| crystal | space group | functional | result |
|---|---|---|---|
| tetragonal CuSbAs2 | I-42d, no. 122 | HSE06+D3 | calculated least direct gap 0.06 eV; density 6.02 g/cm³; energy above competing phases 145 meV/atom |
| triclinic (C3AsN3F8)3(C3AsN3IF7) | P1, no. 1 | HSE06+D3 | calculated least direct gap 4.31 eV; calculated band gap with spin-orbit coupling 4.08 eV; density 2.56 g/cm³; energy above competing phases 153 meV/atom |
| orthorhombic Ag2SO4 | Fddd | HSE06 | calculated least direct gap 3.29 eV |
| rhombohedral Ge5V6O25 | R-3, no. 148 | HSE06 | calculated least direct gap 4.02 eV |
| orthorhombic Y2BeO4 | Pnma, no. 62 | HSE06 | calculated least direct gap 5.76 eV |
| monoclinic Cu2SiTe2Se | Cc, no. 9 | HSE06 | calculated least direct gap 0.76 eV; calculated band gap with spin-orbit coupling 0.64 eV |
| orthorhombic Ba4Pd2TiO8 | Immm, no. 71 | HSE06 | calculated least direct gap 2.25 eV; calculated band gap with spin-orbit coupling 1.70 eV; density 6.73 g/cm³; energy above competing phases 38 meV/atom |
| Ba6SrNi2W3O18 | P-3m1 | HSE06 | calculated least direct gap 4.45 eV |
| rhombohedral K3Ca12Bi4Se3Br9 | R32, no. 155 | HSE06 | calculated least direct gap 1.80 eV |
| Ag32N15S8O16F | P1 | r2SCANh | calculated least direct gap 1.81 eV; calculated band gap with spin-orbit coupling 1.78 eV; density 6.30 g/cm³; energy above competing phases 417 meV/atom |
| cubic Y3Ga3V2O12 | Ia-3d, no. 230 | HSE06 | calculated least direct gap 3.15 eV; calculated band gap with spin-orbit coupling 3.15 eV |
| monoclinic Mg3BeB16 | Pm, no. 6 | HSE06 | calculated least direct gap 0.61 eV |